DFT results

With RPA@r2SCAN, we obtain for In2GaN3 in Immm a heat of formation of 0.1 eV/atom.